| Compound | Symmetry | Theory | Result | lab value |
|---|---|---|---|---|
| B2 Nb1 | I41/amd | anisotropic Eliashberg theory in PBEsol | superconducting critical temperature Tc (anisotropic Migdal–Eliashberg) 7.2 K | B2 Nb1 (AlB2 type, P6/mmm): superconducting temperature 0.62 K |
| Lu1 N1 | Fm-3m | r2SCAN | theoretical bandgap energy 0.20 eV | band gap 1.55 eV (rock-salt) |